DFT results

compound, symmetry, system, theory, result
Ag2Al, P21/m, -, HSE06, density of states within about 0.2 eV of the Fermi level 0.200 states/eV per atom
ZrTe2, Fd-3m, in the unit cell of TiTe2, r2SCAN, lowest optical phonon at the zone centre (negative if imaginary) 64.90 cm⁻¹